Relaxed structures from a DFT study of these cases:
- MoO2Cl2 adsorbed on a full inhibitor layer of butylphosphonic acid (bound by BuPO3H2 + OH* → PC4H10O3* + H2O; 1.4 per nm²) on amorphous WO3 with 4.1 OH per nm² (a model of tungsten's native oxide)
- the reaction O-H* + MoO2Cl2 → O-MoO2Cl* + HCl at a full inhibitor layer of butylphosphonic acid (bound by BuPO3H2 + OH* → PC4H10O3* + H2O; 1.4 per nm²) on amorphous WO3 with 4.1 OH per nm² (a model of tungsten's native oxide)
- the reaction [C4H9O3P]H* + MoO2Cl2 → [C4H9O3P]MoO2Cl* + HCl at a full inhibitor layer of butylphosphonic acid (bound by BuPO3H2 + OH* → PC4H10O3* + H2O; 1.4 per nm²) on amorphous WO3 with 4.1 OH per nm² (a model of tungsten's native oxide)
- MoO2Cl2 adsorbed on a full inhibitor layer of butylphosphonic acid (bound by BuPO3H2 + OH* → PC4H10O3* + H2O; 1.4 per nm²), less one molecule per cell, on amorphous WO3 with 4.1 OH per nm² (a model of tungsten's native oxide)
- the reaction [C4H9O3P]H* + MoO2Cl2 → [C4H9O3P]MoO2Cl* + HCl at a full inhibitor layer of butylphosphonic acid (bound by BuPO3H2 + OH* → PC4H10O3* + H2O; 1.4 per nm²), less one molecule per cell, on amorphous WO3 with 4.1 OH per nm² (a model of tungsten's native oxide)
- the reaction O-H* + MoO2Cl2 → O-MoO2Cl* + HCl at a full inhibitor layer of butylphosphonic acid (bound by BuPO3H2 + OH* → PC4H10O3* + H2O; 1.4 per nm²), less one molecule per cell, on amorphous WO3 with 4.1 OH per nm² (a model of tungsten's native oxide)

They can include metastable forms and reference structures, such as a clean host or a free molecule. Learned potentials proposed many of the starting structures, and made any amorphous part.

A slab (C4H15O77PW24), relaxed in r2SCAN+rVV10 with the first 41 atoms held:
121
Lattice="13 0 0 -6.5 11.2583 0 0 0 27.5" pbc="T T F"
O 9.265 6.312 6
O 4.03 7.802 6.834
O 5.083 1.396 6.901
O 6.802 7.093 6.995
W 8.525 6.497 7.505
O 9.619 2.319 7.848
W 5.19 7.299 7.954
O -4.59 11.031 8.09
O 8.461 4.839 8.161
O -3.351 7.589 8.39
W 5.209 1.922 8.495
O -0.436 8.037 8.541
O 4.078 3.421 8.591
O 6.772 2.964 8.651
O 0 2.267 8.779
O 4.562 5.848 8.786
O 1.914 5.646 9.039
W 8.707 3.062 9.056
O 5.324 8.605 9.173
O 6.236 0.538 9.312
O -2.498 9.727 9.434
O 3.776 1.086 9.534
O 7.17 6.813 9.628
W -1.751 8.041 9.59
W 3.143 4.679 9.686
W -3.952 10.958 9.659
O -5.116 9.355 10.006
O -2.032 6.262 10.066
O 8.383 1.628 10.191
O 9.856 3.882 10.182
O 2.038 3.284 10.321
W 0.402 2.379 10.407
O 1.269 0.734 10.642
W 6.707 8.163 10.662
O -0.513 4.042 10.75
W 7.045 0.512 11.014
O 11.819 1.503 11.228
O 2.555 7.682 11.188
O 1.342 10.29 11.179
O 3.686 5.254 11.291
O -0.996 8.367 11.286
O 5.698 9.823 11.346
W -1.934 4.94 11.458
O 5.273 7.29 11.637
O 5.372 0.196 11.739
O -3.499 10.413 11.773
O 9.244 5.727 12.008
O 7.744 7.879 12.197
W 5.109 11.238 12.221
O -0.999 6.106 12.436
W 3.578 7.038 12.368
O 7.257 1.656 12.523
O 3.237 1.708 12.635
O 3.454 10.983 12.708
O 10.633 3.749 12.807
W 3.879 0.165 12.945
O 0.612 2.854 12.965
W -0.717 8.179 13.171
W 8.756 6.795 13.359
O -2.704 7.695 13.377
O 1.003 8.693 13.359
O 2.38 5.99 13.466
O 3.574 8.444 13.576
O 12.57 0.031 13.687
O -1.382 9.71 13.656
O 7.245 5.875 14.032
O 4.653 5.835 14.101
O 5.303 0.926 14.233
W 6.802 1.891 14.337
O 8.627 2.889 14.363
O 6.084 3.476 14.385
O 7.949 0.013 14.459
W 2.4 9.771 14.457
O -3.717 10.915 14.509
W 0.7 3.246 14.648
O 9.688 5.477 14.594
W 10.154 3.715 14.721
O 2.584 3.489 14.806
O -0.57 7.182 14.812
O 10.886 1.793 14.895
O -0.94 4.061 14.873
O 8.274 8.164 14.868
W 3.085 5.31 15.114
H -1.389 6.734 15.076
O 3.983 10.432 15.312
H 0.47 5.827 15.403
O 1.101 5.081 15.528
W 6.096 5.489 15.466
O 0.399 1.746 15.573
W -4.617 9.783 15.611
W 11.774 0.454 15.73
O 1.799 9.005 15.872
O 6.733 10.409 16.062
O 7.098 1.814 16.235
O 4.455 4.695 16.197
O 2.893 6.76 16.201
H 2.284 7.547 16.222
O 6.109 6.98 16.27
H 7.601 1.102 16.644
H 7.269 3.551 16.645
O 10.011 3.715 16.597
O 7.182 4.531 16.626
O -3.716 9.625 17.042
H -3.591 6.402 17.08
H -1.09 6.324 17.187
H -1.733 7.968 17.159
O 11.402 0.74 17.371
C -1.651 7.064 17.767
O -0.805 3.914 17.869
P 10.736 3.851 18.037
C -3.061 6.537 18.028
H 10.639 1.799 18.581
H -3.626 7.288 18.588
O 10.174 2.618 18.849
C 9.885 5.221 18.81
H 0.103 7.823 18.78
H 8.848 4.902 18.947
C -0.86 7.376 19.03
H -0.656 6.474 19.609
H -1.401 8.081 19.665
H -2.676 5.326 19.806

A slab (C4ClH14MoO79PW24), relaxed in r2SCAN+rVV10 with the first 41 atoms held:
124
Lattice="13 0 0 -6.5 11.2583 0 0 0 27.5" pbc="T T F"
O 9.265 6.312 6
O 4.03 7.802 6.834
O 5.083 1.396 6.901
O 6.802 7.093 6.995
W 8.525 6.497 7.505
O 9.619 2.319 7.848
W 5.19 7.299 7.954
O -4.59 11.031 8.09
O 8.461 4.839 8.161
O -3.351 7.589 8.39
W 5.209 1.922 8.495
O -0.436 8.037 8.541
O 4.078 3.421 8.591
O 6.772 2.964 8.651
O 0 2.267 8.779
O 4.562 5.848 8.786
O 1.914 5.646 9.039
W 8.707 3.062 9.056
O 5.324 8.605 9.173
O 6.236 0.538 9.312
O -2.498 9.727 9.434
O 3.776 1.086 9.534
O 7.17 6.813 9.628
W -1.751 8.041 9.59
W 3.143 4.679 9.686
W -3.952 10.958 9.659
O -5.116 9.355 10.006
O -2.032 6.262 10.066
O 8.383 1.628 10.191
O 9.856 3.882 10.182
O 2.038 3.284 10.321
W 0.402 2.379 10.407
O 1.269 0.734 10.642
W 6.707 8.163 10.662
O -0.513 4.042 10.75
W 7.045 0.512 11.014
O 11.819 1.503 11.228
O 2.555 7.682 11.188
O 1.342 10.29 11.179
O 3.686 5.254 11.291
O -0.996 8.367 11.286
O 5.663 9.823 11.291
W -1.933 4.942 11.446
O 5.284 7.291 11.64
O 5.36 0.203 11.73
O -3.5 10.396 11.763
O 9.256 5.719 12.01
O 7.756 7.886 12.2
W 5.086 11.221 12.192
O -0.994 6.097 12.434
W 3.581 7.045 12.368
O 7.276 1.618 12.541
O 3.202 1.684 12.65
O 3.441 10.969 12.697
O 10.626 3.742 12.809
W 3.875 0.15 12.94
O 0.638 2.939 12.887
W -0.717 8.159 13.174
O 2.368 6.002 13.438
W 8.752 6.792 13.354
O -2.7 7.68 13.38
O 1.007 8.649 13.381
O 3.587 8.449 13.581
O -1.367 9.698 13.642
O 6.066 11.177 13.654
O 7.247 5.843 13.981
O 4.633 5.835 14.061
O 5.272 0.905 14.241
O 6.068 3.465 14.289
W 6.772 1.866 14.365
O 8.636 2.862 14.422
O 1.429 11.222 14.444
W 2.384 9.744 14.483
O -3.713 10.852 14.499
W 0.734 3.223 14.59
O 9.695 5.443 14.609
W 10.17 3.689 14.697
O 10.91 1.743 14.76
O 2.599 3.484 14.791
O -0.602 7.16 14.833
O -0.92 3.988 14.895
O 8.286 8.102 14.886
W 3.069 5.316 15.089
H -1.425 6.701 15.059
O 0.478 1.616 15.322
H 0.461 5.854 15.274
O 1.089 5.106 15.431
W 6.077 5.461 15.399
O 3.965 10.437 15.373
W 11.809 0.43 15.617
W -4.613 9.735 15.613
O 1.785 8.977 15.896
O 6.723 10.346 16.027
O 7.036 1.798 16.201
O 4.444 4.682 16.154
O 2.891 6.747 16.197
O 6.123 6.946 16.217
H 2.287 7.541 16.237
H 7.059 3.467 16.534
O 10.129 3.651 16.623
O 7.124 4.456 16.554
H 7.784 1.724 16.909
O -3.721 9.589 17.049
O 11.666 0.974 17.252
O 0.542 3.19 17.476
H -3.509 6.16 17.454
O 8.758 2.007 17.98
P 9.653 3.19 18.057
H 7.518 7.6 18.25
C -3.281 5.933 18.502
H -2.197 5.792 18.569
H 7.937 4.692 18.676
Mo -0.195 2.394 18.776
O 10.961 2.9 18.879
C 9.003 4.635 18.889
Cl 0.828 0.387 19.126
H -3.105 7.985 19.07
C 7.827 7.454 19.288
C -3.691 7.116 19.378
H 7.198 6.666 19.708
H 7.604 8.373 19.832
H 9.122 4.428 19.957
O 0.351 3.206 20.136
H -3.417 6.905 20.417

A slab (C4H15O77PW24), relaxed in r2SCAN+rVV10 with the first 41 atoms held:
121
Lattice="13 0 0 -6.5 11.2583 0 0 0 27.5" pbc="T T F"
O 9.265 6.312 6
O 4.03 7.802 6.834
O 5.083 1.396 6.901
O 6.802 7.093 6.995
W 8.525 6.497 7.505
O 9.619 2.319 7.848
W 5.19 7.299 7.954
O -4.59 11.031 8.09
O 8.461 4.839 8.161
O -3.351 7.589 8.39
W 5.209 1.922 8.495
O -0.436 8.037 8.541
O 4.078 3.421 8.591
O 6.772 2.964 8.651
O 0 2.267 8.779
O 4.562 5.848 8.786
O 1.914 5.646 9.039
W 8.707 3.062 9.056
O 5.324 8.605 9.173
O 6.236 0.538 9.312
O -2.498 9.727 9.434
O 3.776 1.086 9.534
O 7.17 6.813 9.628
W -1.751 8.041 9.59
W 3.143 4.679 9.686
W -3.952 10.958 9.659
O -5.116 9.355 10.006
O -2.032 6.262 10.066
O 8.383 1.628 10.191
O 9.856 3.882 10.182
O 2.038 3.284 10.321
W 0.402 2.379 10.407
O 1.269 0.734 10.642
W 6.707 8.163 10.662
O -0.513 4.042 10.75
W 7.045 0.512 11.014
O 11.819 1.503 11.228
O 2.555 7.682 11.188
O 1.342 10.29 11.179
O 3.686 5.254 11.291
O -0.996 8.367 11.286
O 5.678 9.831 11.313
W -1.927 4.964 11.418
O 5.261 7.306 11.64
O 5.385 0.174 11.744
O -3.494 10.376 11.761
O 9.243 5.722 11.979
O 7.737 7.865 12.195
W 5.103 11.234 12.211
O -1.008 6.094 12.447
W 3.57 7.044 12.382
O 7.27 1.66 12.532
O 3.257 1.674 12.562
O 10.576 3.7 12.732
O 3.447 10.989 12.714
O 0.638 2.667 12.763
W 3.877 0.137 12.925
W -0.72 8.173 13.214
W 8.772 6.782 13.348
O -2.714 7.707 13.321
O 1.019 8.785 13.312
O 2.306 6.061 13.498
O 3.586 8.467 13.576
O -1.389 9.713 13.673
O 6.079 11.216 13.673
O 7.243 5.878 14.03
O 4.609 5.836 14.067
O 5.284 0.941 14.225
W 6.789 1.882 14.339
W 0.773 3.131 14.445
O 2.626 3.529 14.379
O 6.109 3.485 14.363
W 2.35 9.774 14.409
O 7.94 0.047 14.471
O 8.669 2.87 14.469
O 9.707 5.436 14.521
O -3.745 10.917 14.48
W 10.226 3.684 14.588
O -0.791 4.053 14.616
O 10.973 1.802 14.779
O -0.561 7.322 14.827
O 8.289 8.154 14.865
W 3.01 5.266 15.083
O 0.513 1.679 15.433
W 6.043 5.501 15.407
O 3.96 10.48 15.352
H -0.884 6.669 15.5
W -4.62 9.78 15.595
W 11.787 0.438 15.679
O 1.787 9.027 15.845
O 1.254 4.627 15.852
O 4.39 4.664 16.135
O 6.724 10.392 16.075
O 7.035 1.809 16.248
O 2.721 6.709 16.162
O 6.029 6.993 16.216
H 2.142 7.513 16.177
H 0.521 5.146 16.296
O 10.353 3.836 16.526
H 7.163 3.571 16.646
O 7.093 4.55 16.62
H 7.513 1.077 16.651
O -0.898 5.699 16.907
O -3.686 9.644 17.005
O 11.514 0.957 17.292
P -1.71 4.606 17.531
H 8.85 6.212 17.499
H -1.045 2.573 17.958
O -0.761 3.498 18.124
H -2.989 7.273 18.286
H 6.991 7.876 18.302
C -3.634 6.405 18.445
C -2.776 5.195 18.83
H 9.595 4.347 19.124
H -4.84 8.838 19.212
C 7.519 7.956 19.254
C 8.334 6.701 19.53
H 7.667 5.838 19.621
H -2.133 5.428 19.684
H 6.772 8.117 20.033
H 8.848 6.798 20.493

A slab (C4Cl2H15MoO79PW24), relaxed in r2SCAN+rVV10 with the first 41 atoms held:
126
Lattice="13 0 0 -6.5 11.2583 0 0 0 27.5" pbc="T T F"
O 9.265 6.312 6
O 4.03 7.802 6.834
O 5.083 1.396 6.901
O 6.802 7.093 6.995
W 8.525 6.497 7.505
O 9.619 2.319 7.848
W 5.19 7.299 7.954
O -4.59 11.031 8.09
O 8.461 4.839 8.161
O -3.351 7.589 8.39
W 5.209 1.922 8.495
O -0.436 8.037 8.541
O 4.078 3.421 8.591
O 6.772 2.964 8.651
O 0 2.267 8.779
O 4.562 5.848 8.786
O 1.914 5.646 9.039
W 8.707 3.062 9.056
O 5.324 8.605 9.173
O 6.236 0.538 9.312
O -2.498 9.727 9.434
O 3.776 1.086 9.534
O 7.17 6.813 9.628
W -1.751 8.041 9.59
W 3.143 4.679 9.686
W -3.952 10.958 9.659
O -5.116 9.355 10.006
O -2.032 6.262 10.066
O 8.383 1.628 10.191
O 9.856 3.882 10.182
O 2.038 3.284 10.321
W 0.402 2.379 10.407
O 1.269 0.734 10.642
W 6.707 8.163 10.662
O -0.513 4.042 10.75
W 7.045 0.512 11.014
O 11.819 1.503 11.228
O 2.555 7.682 11.188
O 1.342 10.29 11.179
O 3.686 5.254 11.291
O -0.996 8.367 11.286
O 5.676 9.833 11.314
W -1.93 4.964 11.421
O 5.267 7.306 11.64
O 5.391 0.193 11.75
O -3.483 10.382 11.762
O 9.249 5.735 11.98
O 7.75 7.882 12.19
W 5.104 11.236 12.213
O -1.008 6.087 12.45
W 3.572 7.05 12.383
O 7.291 1.677 12.52
O 3.244 1.678 12.564
O 10.545 3.705 12.749
O 3.447 10.998 12.717
O 0.634 2.671 12.768
W 3.874 0.147 12.933
W -0.715 8.185 13.216
W 8.775 6.799 13.345
O -2.703 7.711 13.333
O 1.025 8.797 13.304
O 2.307 6.065 13.499
O 3.593 8.475 13.567
O -1.379 9.727 13.676
O 6.082 11.218 13.676
O 4.608 5.844 14.05
O 7.232 5.914 14.004
O 5.305 0.974 14.19
W 6.81 1.917 14.319
O 6.137 3.523 14.28
W 0.773 3.137 14.449
O 2.627 3.526 14.377
W 2.347 9.784 14.403
O 7.935 0.05 14.477
O 9.681 5.43 14.524
O -3.726 10.919 14.488
O 8.666 2.84 14.579
W 10.23 3.69 14.61
O -0.799 4.058 14.617
O 10.983 1.805 14.781
O -0.548 7.337 14.825
O -4.711 8.172 14.858
W 3.02 5.262 15.075
O 3.976 10.486 15.346
O 0.512 1.687 15.438
W 6.044 5.524 15.386
H -0.856 6.699 15.525
W -4.61 9.789 15.607
W 11.793 0.438 15.676
O 1.255 4.645 15.833
O 1.813 9.013 15.834
O 4.416 4.645 16.106
O 6.733 10.406 16.084
O 2.75 6.7 16.163
O 6.005 7.015 16.192
H 2.184 7.514 16.186
O 6.846 1.791 16.265
H 0.526 5.172 16.279
O 10.392 3.869 16.536
H 7.258 3.635 16.63
O 7.136 4.601 16.584
O 4.094 1.192 16.938
O -0.867 5.741 16.89
O -3.684 9.616 17.017
O 11.501 0.952 17.3
Mo 5.662 1.077 17.539
P -1.665 4.647 17.534
H 8.884 6.212 17.524
H -0.975 2.622 17.968
Cl -0.423 10.168 17.993
O -0.685 3.547 18.095
H 9.945 1.158 18.249
H -2.967 7.298 18.296
H 6.991 7.819 18.325
C -3.594 6.418 18.465
C -2.712 5.224 18.846
Cl 8.888 1.521 18.914
O 5.712 2.014 18.933
H 9.681 4.366 19.154
H -4.858 8.826 19.212
C 7.526 7.927 19.272
C 8.378 6.699 19.557
H -2.056 5.473 19.686
H 7.737 5.818 19.668
H 6.782 8.078 20.055
H 8.899 6.824 20.513

A slab (C4ClH14MoO79PW24), relaxed in r2SCAN+rVV10 with the first 41 atoms held:
124
Lattice="13 0 0 -6.5 11.2583 0 0 0 27.5" pbc="T T F"
O 9.265 6.312 6
O 4.03 7.802 6.834
O 5.083 1.396 6.901
O 6.802 7.093 6.995
W 8.525 6.497 7.505
O 9.619 2.319 7.848
W 5.19 7.299 7.954
O -4.59 11.031 8.09
O 8.461 4.839 8.161
O -3.351 7.589 8.39
W 5.209 1.922 8.495
O -0.436 8.037 8.541
O 4.078 3.421 8.591
O 6.772 2.964 8.651
O 0 2.267 8.779
O 4.562 5.848 8.786
O 1.914 5.646 9.039
W 8.707 3.062 9.056
O 5.324 8.605 9.173
O 6.236 0.538 9.312
O -2.498 9.727 9.434
O 3.776 1.086 9.534
O 7.17 6.813 9.628
W -1.751 8.041 9.59
W 3.143 4.679 9.686
W -3.952 10.958 9.659
O -5.116 9.355 10.006
O -2.032 6.262 10.066
O 8.383 1.628 10.191
O 9.856 3.882 10.182
O 2.038 3.284 10.321
W 0.402 2.379 10.407
O 1.269 0.734 10.642
W 6.707 8.163 10.662
O -0.513 4.042 10.75
W 7.045 0.512 11.014
O 11.819 1.503 11.228
O 2.555 7.682 11.188
O 1.342 10.29 11.179
O 3.686 5.254 11.291
O -0.996 8.367 11.286
O 5.675 9.83 11.312
W -1.928 4.966 11.421
O 5.264 7.304 11.638
O 5.393 0.194 11.758
O -3.485 10.381 11.769
O 9.248 5.732 11.979
O 7.745 7.876 12.194
W 5.102 11.234 12.209
O -1.006 6.09 12.448
W 3.572 7.047 12.381
O 7.285 1.68 12.525
O 3.253 1.67 12.584
O 10.553 3.703 12.743
O 3.445 10.998 12.713
O 0.634 2.673 12.759
W 3.878 0.134 12.944
W -0.708 8.182 13.217
W 8.779 6.795 13.347
O -2.704 7.712 13.326
O 1.026 8.79 13.302
O 2.302 6.068 13.499
O 3.594 8.474 13.567
O -1.377 9.724 13.67
O 6.081 11.22 13.668
O 7.236 5.902 14.014
O 4.602 5.846 14.054
O 5.306 0.97 14.222
W 6.81 1.91 14.319
O 6.13 3.514 14.31
W 0.772 3.135 14.442
O 2.623 3.53 14.373
W 2.361 9.779 14.411
O 7.934 0.042 14.482
O 8.668 2.848 14.546
O 9.691 5.432 14.521
O -3.716 10.917 14.508
W 10.231 3.686 14.604
O -0.797 4.057 14.616
O 10.982 1.807 14.778
O -0.549 7.331 14.826
O -4.696 8.153 14.873
W 3.007 5.268 15.079
O 0.522 1.682 15.427
W 6.037 5.527 15.386
O 3.961 10.485 15.354
H -0.869 6.697 15.519
W -4.613 9.776 15.612
W 11.794 0.441 15.678
O 1.252 4.634 15.842
O 1.801 8.999 15.829
O 4.399 4.656 16.11
O 6.725 10.39 16.064
O 2.731 6.7 16.172
O 6.01 7.018 16.194
H 2.16 7.512 16.192
O 6.955 1.786 16.27
H 0.52 5.156 16.291
O 10.374 3.856 16.534
H 7.141 3.607 16.631
O 7.091 4.581 16.604
O -0.679 10.422 16.845
O -0.873 5.714 16.907
O -3.716 9.633 17.042
O 11.541 0.966 17.29
Mo 6.68 0.432 17.537
P -1.683 4.622 17.539
H 8.869 6.208 17.515
H -1.021 2.587 17.968
O -0.727 3.512 18.116
H -2.979 7.282 18.298
H 6.991 7.844 18.318
Cl 2.146 10.993 18.403
C -3.613 6.407 18.459
O 5.734 1.058 18.778
C -2.741 5.207 18.842
H 9.641 4.354 19.146
H -4.856 8.825 19.228
C 7.518 7.933 19.27
C 8.354 6.692 19.547
H 7.7 5.818 19.644
H -2.093 5.449 19.69
H 6.768 8.08 20.049
H 8.87 6.8 20.508
